Relaxed structures from a DFT study of Rh on Al's site in In3AlAs4 (P-43m)

They can include metastable forms and reference structures, such as a clean host or a free molecule. Learned potentials proposed many of the starting structures, and made any amorphous part.

A periodic cell (Al5As24In18Rh, charge -2, net moment 2 μB), relaxed in DD-RSH-CAM with forces of up to 0.15 eV/Å left:
48
Lattice="-5.9727 -5.9727 5.9727 -5.9727 5.9727 5.9727 -5.9727 0 -11.9455" pbc="T T T"
As -7.387 1.419 -7.426
Al -5.964 0.01 -5.992
In -8.946 3.011 -6.046
In -9.002 -3.033 -5.919
As -10.598 -4.632 -4.629
As -7.409 -1.41 -4.563
As -10.526 1.49 -4.554
As -4.541 1.442 -4.548
In -11.885 -3.03 -3.036
In -5.984 -2.957 -2.982
In -14.863 -0.038 -3.05
In -8.98 0.028 -3.012
In -2.951 0.07 -2.953
In -12.017 3.026 -2.99
As -16.403 -1.385 -1.503
As -10.53 -1.407 -1.436
As -4.532 -1.417 -1.438
As -13.382 1.426 -1.419
As -7.401 1.44 -1.442
As -10.506 4.551 -1.444
In -8.961 -2.952 -0.001
Al -11.96 0.01 0.01
Al -5.963 0.007 -0.01
In -8.96 2.998 -0.002
As -13.389 -1.418 1.437
As -7.392 -1.41 1.436
As -10.519 1.441 1.441
As -4.537 1.424 1.415
As -7.415 4.55 1.443
As -1.511 -1.378 1.496
In -14.969 0.07 2.95
In -11.936 -2.957 2.981
In -6.032 -3.03 3.034
In -8.942 0.028 3.01
In -3.057 -0.041 3.045
In -5.903 3.022 2.984
As -13.381 1.442 4.548
As -7.322 -4.631 4.626
As -4.595 -1.452 4.596
As -10.514 -1.408 4.562
As -7.395 1.49 4.552
In -8.919 -3.032 5.913
Al -11.959 0.011 5.993
Al -5.975 0.028 5.973
In -8.971 3.015 6.044
Rh -5.97 5.761 5.966
As -7.353 -1.455 7.349
As -10.532 1.422 7.423

A periodic cell (Al5As24In18Rh, charge -4), relaxed in DD-RSH-CAM:
48
Lattice="-5.9727 -5.9727 5.9727 -5.9727 5.9727 5.9727 -5.9727 0 -11.9455" pbc="T T T"
As -7.38 1.383 -7.471
As -10.534 -1.445 -7.375
As -10.601 4.606 -7.306
In -8.969 2.985 -6.111
Rh -11.919 -5.951 -5.976
Al -11.939 -0.006 -5.963
Al -5.942 0.029 -6.026
In -9.002 -2.998 -5.863
As -10.583 -4.611 -4.603
As -13.343 -1.446 -4.554
As -4.543 1.462 -4.572
As -13.256 4.625 -4.645
As -7.359 -1.369 -4.545
As -10.53 1.483 -4.549
In -11.847 -3.007 -3.015
In -8.977 0.04 -3.008
In -2.93 0.106 -2.959
In -12.099 2.99 -2.997
In -5.968 -2.934 -2.944
In -14.954 -0.141 -2.923
As -10.518 4.524 -1.465
As -10.535 -1.352 -1.392
As -4.475 -1.424 -1.416
As -13.426 1.398 -1.369
As -7.388 1.456 -1.445
In -8.954 -2.908 0.012
Al -5.924 0.025 -0.037
In -8.954 3.015 0.005
Al -11.982 0.028 0.056
As -13.429 -1.425 1.431
As -7.371 -1.352 1.414
As -4.474 1.396 1.383
As -10.52 1.462 1.462
As -7.388 4.519 1.479
In -2.949 -0.155 2.929
In -6.057 -3.009 3.034
In -11.942 -2.935 2.965
In -8.933 0.041 3.023
In -14.97 0.106 2.973
In -5.814 2.979 3.005
As -7.312 -4.62 4.622
As -10.547 -1.37 4.563
As -13.365 1.462 4.596
As -7.378 1.48 4.568
In -8.897 -2.999 5.872
Al -11.963 0.028 6.044
In -8.928 2.995 6.128
As -10.524 1.393 7.48

A periodic cell (Al5As24In18Rh, charge -3, net moment 1 μB), relaxed in DD-RSH-CAM:
48
Lattice="-5.9727 -5.9727 5.9727 -5.9727 5.9727 5.9727 -5.9727 0 -11.9455" pbc="T T T"
As -7.336 -1.312 -10.559
As -10.554 -1.476 -7.352
As -7.43 1.41 -7.438
In -8.976 3.04 -6.068
Rh -11.929 -5.925 -5.975
Al -11.939 0.003 -5.964
Al -5.983 0.022 -6.02
In -8.994 -3.051 -5.894
As -13.322 -1.477 -4.578
As -7.394 -1.403 -4.558
As -10.528 1.491 -4.554
As -4.578 1.468 -4.594
As -10.526 -4.636 -4.531
In -11.873 -3.041 -3.002
In -5.972 -2.942 -2.96
In -14.896 -0.125 -2.977
In -8.98 0.033 -3.018
In -2.99 0.084 -3.021
In -12.045 3.034 -3.002
As -10.533 -1.378 -1.418
As -4.506 -1.407 -1.431
As -16.529 -1.324 -1.381
As -13.384 1.412 -1.415
As -7.396 1.444 -1.446
As -10.509 4.539 -1.437
In -8.957 -2.917 0.01
Al -11.96 0.028 0.036
Al -5.947 0.021 -0.016
In -8.952 3.001 0.007
As -13.399 -1.408 1.445
As -7.373 -1.385 1.44
As -4.515 1.406 1.425
As -10.509 1.449 1.465
As -7.392 4.538 1.454
In -6.026 -3.048 3.021
In -11.936 -2.941 2.98
In -3.005 -0.131 2.986
In -8.925 0.033 3.032
In -14.912 0.085 3.033
In -5.853 3.026 3.009
As -7.384 -4.638 4.552
As -10.516 -1.395 4.575
As -13.334 1.471 4.616
As -7.374 1.49 4.568
In -8.915 -3.044 5.904
Al -11.925 0.028 6.038
In -8.917 3.048 6.077
As -10.468 1.419 7.447

A periodic cell (Al5As24In18Rh), relaxed in DD-RSH-CAM:
48
Lattice="-5.9727 -5.9727 5.9727 -5.9727 5.9727 5.9727 -5.9727 0 -11.9455" pbc="T T T"
As -7.415 1.444 -7.39
In -8.988 -3.064 -5.995
Al -5.979 0.009 -5.96
In -8.95 3.063 -6.002
As -10.635 -4.71 -4.706
As -7.445 -1.448 -4.577
As -10.517 1.506 -4.56
As -4.521 1.428 -4.518
In -11.938 -3.079 -3.059
In -14.788 0.023 -3.126
In -5.993 -2.974 -3.002
In -8.975 0.019 -3.014
In -11.963 3.103 -3.04
In -2.967 -0.008 -2.939
As -10.526 -1.464 -1.485
As -16.342 -1.25 -1.521
As -13.333 1.465 -1.487
As -4.584 -1.412 -1.425
As -7.404 1.424 -1.432
As -10.511 4.569 -1.422
In -8.961 -2.974 -0.002
Al -11.928 0.01 -0.042
Al -5.995 0.005 0.041
In -8.958 2.987 -0.002
As -13.337 -1.411 1.422
As -10.514 1.425 1.43
As -7.409 4.571 1.422
As -7.396 -1.468 1.485
As -1.575 -1.237 1.518
As -4.589 1.464 1.48
In -14.954 -0.011 2.937
In -11.926 -2.973 2.999
In -8.945 0.019 3.012
In -5.957 3.099 3.034
In -5.978 -3.078 3.057
In -3.132 0.029 3.123
As -13.402 1.429 4.515
As -4.617 -1.465 4.618
As -10.479 -1.443 4.576
As -7.403 1.506 4.559
As -7.289 -4.707 4.707
In -8.935 -3.062 5.988
Al -11.943 0.014 5.96
Al -5.975 0.056 5.973
In -8.965 3.068 6.002
Rh -5.973 5.685 5.968
As -7.33 -1.469 7.325
As -10.502 1.445 7.392

A periodic cell (Al5As24In18Rh, charge -2), relaxed in DD-RSH-CAM:
48
Lattice="-5.9727 -5.9727 5.9727 -5.9727 5.9727 5.9727 -5.9727 0 -11.9455" pbc="T T T"
As -7.329 -1.171 -10.568
As -7.498 1.441 -7.41
As -10.571 -1.521 -7.337
Rh -11.938 -5.714 -5.965
Al -11.94 -0.001 -5.963
Al -6.033 0.023 -6.02
In -9.021 3.117 -6.041
In -8.991 -3.115 -5.93
As -13.309 -1.519 -4.591
As -7.429 -1.439 -4.577
As -10.535 1.5 -4.564
As -4.608 1.471 -4.624
As -10.419 -4.712 -4.427
In -3.083 -0.003 -3.112
In -11.902 -3.102 -3.004
In -5.98 -2.955 -2.978
In -14.857 -0.116 -3.009
In -8.988 0.021 -3.032
In -12.019 3.103 -3.048
As -10.537 -1.416 -1.453
As -13.344 1.433 -1.473
As -7.401 1.423 -1.451
As -4.543 -1.409 -1.426
As -16.547 -1.173 -1.358
As -10.519 4.537 -1.403
In -8.954 -2.925 0.005
Al -11.938 0.03 0.004
Al -5.966 0.026 0.015
In -8.951 2.97 0.007
As -13.359 -1.411 1.442
As -7.383 4.536 1.42
As -7.37 -1.42 1.467
As -10.501 1.426 1.469
As -4.557 1.432 1.486
In -6 -3.104 3.015
In -11.923 -2.955 2.995
In -3.051 -0.118 3.024
In -8.914 0.021 3.046
In -14.82 -0.006 3.125
In -5.88 3.103 3.061
As -7.485 -4.712 4.443
As -10.475 -1.435 4.592
As -13.298 1.471 4.638
As -7.367 1.501 4.578
In -8.914 -3.112 5.938
Al -11.873 0.026 6.036
In -8.875 3.121 6.052
As -10.403 1.445 7.42

A periodic cell (Al5As24In18Rh, charge -2, net moment 2 μB), relaxed in DD-RSH-CAM:
48
Lattice="-5.9727 -5.9727 5.9727 -5.9727 5.9727 5.9727 -5.9727 0 -11.9455" pbc="T T T"
As -7.309 -1.335 -10.594
As -10.525 -1.469 -7.38
As -7.44 1.422 -7.435
Rh -11.94 -5.703 -5.963
Al -11.939 -0.008 -5.964
Al -5.994 0.021 -6.026
In -8.998 3.027 -6.041
In -8.963 -3.027 -5.916
As -7.379 -1.408 -4.558
As -4.588 1.463 -4.612
As -13.352 -1.469 -4.548
As -10.513 1.447 -4.545
As -10.41 -4.576 -4.429
In -3.046 0.022 -3.072
In -11.888 -3.019 -2.983
In -5.969 -2.957 -2.965
In -8.969 0.003 -3.01
In -12.017 3.017 -3.028
In -14.923 -0.094 -2.938
As -7.4 1.44 -1.451
As -10.529 -1.388 -1.409
As -4.511 -1.424 -1.419
As -13.365 1.421 -1.42
As -10.522 4.524 -1.436
As -16.569 -1.332 -1.333
In -8.952 -2.932 0.006
Al -11.95 0.025 0.036
Al -5.955 0.026 -0.019
In -8.953 2.986 0.006
As -13.392 -1.426 1.435
As -7.375 -1.388 1.424
As -4.535 1.421 1.435
As -10.504 1.44 1.466
As -7.383 4.521 1.451
In -11.934 -2.957 2.981
In -6.013 -3.018 2.994
In -2.982 -0.097 2.953
In -8.934 0.003 3.024
In -5.883 3.018 3.042
In -14.857 0.022 3.085
As -7.491 -4.575 4.441
As -10.525 -1.407 4.574
As -7.389 1.447 4.559
As -13.315 1.463 4.627
In -8.939 -3.027 5.927
Al -11.912 0.02 6.043
In -8.904 3.027 6.053
As -10.462 1.423 7.446

A periodic cell (Al5As24In18Rh, charge -1, net moment 1 μB), relaxed in DD-RSH-CAM with forces of up to 0.18 eV/Å left:
48
Lattice="-5.9727 -5.9727 5.9727 -5.9727 5.9727 5.9727 -5.9727 0 -11.9455" pbc="T T T"
As -7.436 1.456 -7.392
Al -6.005 0.009 -5.983
In -8.966 3.091 -6.012
In -9.016 -3.102 -5.944
As -10.594 -4.747 -4.621
As -7.451 -1.447 -4.58
As -4.564 1.446 -4.561
As -10.529 1.515 -4.563
In -14.784 0.004 -3.127
In -11.9 -3.092 -3.048
In -5.99 -2.962 -2.999
In -8.985 0.027 -3.026
In -2.995 0.041 -2.997
In -11.98 3.097 -3.012
As -10.53 -1.442 -1.474
As -16.363 -1.262 -1.547
As -13.343 1.453 -1.465
As -4.565 -1.398 -1.447
As -7.407 1.426 -1.442
As -10.505 4.571 -1.414
In -8.962 -2.958 -0.002
Al -11.936 0.009 -0.02
Al -5.987 0.004 0.02
In -8.959 2.986 -0.002
As -13.354 -1.398 1.445
As -10.511 1.427 1.441
As -7.415 4.571 1.413
As -7.392 -1.447 1.475
As -1.556 -1.253 1.545
As -4.579 1.452 1.458
In -6.016 -3.092 3.047
In -11.929 -2.962 2.997
In -14.925 0.04 2.994
In -8.935 0.026 3.024
In -5.939 3.093 3.005
In -3.137 0.01 3.124
As -7.328 -4.746 4.621
As -4.623 -1.493 4.622
As -10.473 -1.443 4.58
As -13.358 1.448 4.559
As -7.391 1.516 4.561
In -8.905 -3.099 5.937
Al -11.918 0.014 5.982
Al -5.975 0.04 5.973
In -8.948 3.095 6.01
Rh -5.973 5.674 5.97
As -7.324 -1.496 7.322
As -10.481 1.458 7.392

A periodic cell (Al5As24In18Rh, net moment 2 μB), relaxed in DD-RSH-CAM:
48
Lattice="-5.9727 -5.9727 5.9727 -5.9727 5.9727 5.9727 -5.9727 0 -11.9455" pbc="T T T"
In -8.907 -0.008 -8.954
As -7.401 1.442 -7.37
In -9.019 -3.005 -5.971
Al -5.979 -0.003 -5.951
In -9.015 2.989 -5.982
As -10.654 -4.539 -4.544
As -7.424 -1.454 -4.544
As -10.525 1.416 -4.522
As -4.53 1.424 -4.526
As -13.286 4.544 -4.513
In -5.968 -2.981 -2.98
In -8.949 -0.005 -2.98
In -2.927 0.009 -2.967
In -11.986 -2.935 -2.946
In -11.961 2.932 -2.931
As -10.517 -1.406 -1.402
As -4.511 -1.429 -1.436
As -13.433 1.392 -1.4
As -7.388 1.434 -1.436
As -10.536 4.533 -1.413
In -8.961 -2.992 -0.002
Al -11.97 0.001 0.025
Al -5.948 0.003 -0.022
Rh -0.019 -0.007 -0.002
In -8.955 2.986 -0.001
As -13.411 -1.432 1.427
As -7.408 -1.402 1.396
As -10.526 1.437 1.431
As -4.487 1.402 1.4
As -7.379 4.54 1.421
In -5.953 -2.929 2.939
In -5.944 2.943 2.941
In -11.956 -2.978 2.974
In -14.997 -0.005 2.962
In -8.974 -0.005 2.982
As -7.293 -4.509 4.545
As -10.518 -1.436 4.54
As -4.538 -1.405 4.535
As -13.404 1.422 4.515
As -7.393 1.424 4.521
As -4.619 4.544 4.542
In -8.919 -2.989 5.953
Al -11.947 0.011 5.954
Al -5.977 0.006 5.976
In -8.898 3.004 5.973
As -7.42 -1.404 7.405
As -10.515 1.454 7.374
In -9.016 -0.013 8.954

A periodic cell (Al5As24In18Rh, atomic moments summing to 1.4 μB), relaxed in r2SCAN+rVV10 with forces of up to 0.11 eV/Å left:
48
Lattice="-5.9727 -5.9727 5.9727 -5.9727 5.9727 5.9727 -5.9727 0 -11.9455" pbc="T T T"
In -8.909 -0.008 -8.955
As -7.398 1.443 -7.375
In -9.019 -3.005 -5.97
Al -5.977 -0.003 -5.952
In -9.012 2.988 -5.984
As -10.654 -4.55 -4.556
As -7.426 -1.452 -4.544
As -10.524 1.419 -4.523
As -4.526 1.425 -4.525
As -13.29 4.552 -4.522
In -5.97 -2.98 -2.98
In -11.977 -2.94 -2.952
In -8.95 -0.003 -2.979
In -2.928 0.007 -2.964
In -11.963 2.936 -2.938
As -10.515 -1.407 -1.404
As -4.515 -1.43 -1.437
As -13.433 1.396 -1.402
As -7.387 1.435 -1.437
As -10.535 4.532 -1.415
In -8.96 -2.99 -0.002
Al -11.97 0.002 0.024
Al -5.948 0.004 -0.018
In -8.953 2.985 0
As -13.411 -1.433 1.428
As -7.407 -1.404 1.399
As -10.525 1.438 1.433
As -4.487 1.407 1.404
As -7.38 4.541 1.424
In -5.957 -2.936 2.947
In -5.945 2.947 2.947
In -11.954 -2.978 2.974
In -14.998 -0.005 2.959
In -8.971 -0.003 2.982
As -10.517 -1.435 4.538
As -4.538 -1.407 4.535
As -13.407 1.423 4.514
As -7.394 1.427 4.523
As -4.616 4.554 4.549
As -7.292 -4.52 4.557
In -8.92 -2.989 5.954
Al -11.947 0.012 5.954
Al -5.976 0.005 5.977
In -8.902 3.004 5.973
Rh -5.991 5.959 5.968
As -7.418 -1.409 7.407
As -10.517 1.456 7.378
In -9.012 -0.011 8.952
